tetragonal Nb2CoRu5B2 (P4/mbm) by r²SCAN → N(EF) 0.49 per eV per atom
beta-tin(II) selenide, 119Sn Mössbauer resonance by r²SCAN+rVV10 → δIS (Sn, rel. to CaSnO3 or SnO2) 3.43 mm/s, Sn quadrupole splitting 1.15 mm/s, main component Vzz of the EFG tensor at Sn -13.8 ×10²¹ V/m², EFG asymmetry parameter η at the Sn site 0.08